Simulation summary

DFT-r2SCAN gives monoclinic (P21/c) Hf0.5Zr0.5O2 with Ga on 6.25% of the cation sites and F on 3.12% of the anion sites (stress-free, one quasi-random Hf15Zr15Ga2O62F2 cell) (remark: not checked against measurements) a smallest pseudocubic lattice constant of 5.132 Å, a length of the middle pseudocubic axis of 5.168 Å and a maximum pseudocubic lattice parameter of 5.334 Å.
DFT-PBEsol predicts that Hf0.5Zr0.5O2 with the monoclinic P21/c structure, Yb acceptors on 6.25% of the cation sublattice, O-site vacancies (1.56%) providing charge compensation (zero external stress, random alloy modelled by one Hf15Zr15Yb2O63 SQS) (remark: not checked against measurements) has a smallest pseudocubic lattice constant of 5.134 Å, a length of the middle pseudocubic axis of 5.195 Å and a maximum pseudocubic lattice parameter of 5.299 Å.
r²SCAN+rVV10 gives the tetragonal polymorph of HfO2 (P42/nmc) with titanium replacing 6.25% of the host cations (εxx = εyy = -1% referred to the polar phase's (001) plane, this phase's own lowest-energy orientation, one SQS realization, Hf30Ti2O64) (remark: not checked against measurements; the tetragonal cell is distorted, and is tetragonal only on average) a smallest pseudocubic lattice constant of 4.949 Å, a length of the middle pseudocubic axis of 5.112 Å and a maximum pseudocubic lattice parameter of 5.170 Å.
DFT-PBEsol predicts that monoclinic (P21/c) HfO2 (clamped to the polar phase's (001) plane at +2% biaxial strain, in its own lowest orientation) (remark: not checked against measurements) has a smallest pseudocubic lattice constant of 5.115 Å, a length of the middle pseudocubic axis of 5.118 Å and a maximum pseudocubic lattice parameter of 5.333 Å.
DFT-PBEsol gives polar orthorhombic HfO2 (space group 29) with a cation-site Ce fraction of 6.25% (εxx = εyy = 0% referred to the polar phase's (111) plane, this phase's own lowest-energy orientation, one SQS realization, Hf30Ce2O64) (remark: not checked against measurements) a smallest pseudocubic lattice constant of 5.050 Å, a length of the middle pseudocubic axis of 5.074 Å and a maximum pseudocubic lattice parameter of 5.244 Å.
DFT-r2SCAN gives polar orthorhombic (Pca21) ZrO2 (epitaxially strained to the (001) plane of the polar phase at -2% biaxial strain, in its own lowest-energy orientation) (remark: not checked against measurements) a smallest pseudocubic lattice constant of 4.970 Å, a length of the middle pseudocubic axis of 5.180 Å and a maximum pseudocubic lattice parameter of 5.304 Å.
DFT-HSE06 gives Hf0.5Zr0.5O2 with the monoclinic P21/c structure, Be acceptors on 9.38% of the cation sublattice, O-site vacancies (4.69%) providing charge compensation (zero external stress, random alloy modelled by one Zr15Hf14Be3O61 SQS) (remark: not checked against measurements) a smallest pseudocubic lattice constant of 5.144 Å, a length of the middle pseudocubic axis of 5.158 Å and a maximum pseudocubic lattice parameter of 5.315 Å.
DFT-r2SCAN predicts that Hf0.5Zr0.5O2 in the tetragonal P42/nmc structure with Ba replacing 3.12% of the cations, charge-balanced by vacancies on 1.56% of the O sites (εxx = εyy = -3% referred to the polar phase's (111) plane, this phase's own lowest-energy orientation, one SQS realization, Zr16Hf15BaO63) (remark: not checked against measurements; the tetragonal cell is distorted, and is tetragonal only on average) has a smallest pseudocubic lattice constant of 5.159 Å, a length of the middle pseudocubic axis of 5.170 Å and a maximum pseudocubic lattice parameter of 5.285 Å.
DFT (LDA) gives HfO2 with the monoclinic P21/c structure, Mg acceptors on 3.12% of the cation sublattice, O-site vacancies (1.56%) providing charge compensation (εxx = εyy = 0% referred to the polar phase's (111) plane, this phase's own lowest-energy orientation, one SQS realization, Hf31MgO63) (remark: not checked against measurements; the monoclinic phase is strongly distorted) a smallest pseudocubic lattice constant of 5.007 Å, a length of the middle pseudocubic axis of 5.117 Å and a maximum pseudocubic lattice parameter of 5.323 Å.
DFT-PBEsol predicts that charge-compensated Ta-doped monoclinic HfO2 (P21/c) with Ta on 12.5% of the metal sites and metal vacancies on 3.12% of the metal sites (zero external stress, random alloy modelled by one Hf27Ta4O64 SQS) (remark: not checked against measurements) has a smallest pseudocubic lattice constant of 5.082 Å, a length of the middle pseudocubic axis of 5.165 Å and a maximum pseudocubic lattice parameter of 5.251 Å.
DFT-r2SCAN predicts that HfO2 with the monoclinic P21/c structure, B acceptors on 6.25% of the cation sublattice, O-site vacancies (1.56%) providing charge compensation (zero external stress, random alloy modelled by one Hf30B2O63 SQS) (remark: not checked against measurements) has a smallest pseudocubic lattice constant of 5.116 Å, a length of the middle pseudocubic axis of 5.142 Å and a maximum pseudocubic lattice parameter of 5.318 Å.
DFT (LDA) gives polar orthorhombic (Pca21) HfO2 with Ca on 3.12% of the cation sites and compensating vacancies on 1.56% of the O sites (εxx = εyy = +1% referred to the polar phase's (111) plane, this phase's own lowest-energy orientation, one SQS realization, Hf31CaO63) (remark: not checked against measurements) a smallest pseudocubic lattice constant of 5.004 Å, a length of the middle pseudocubic axis of 5.031 Å and a maximum pseudocubic lattice parameter of 5.207 Å.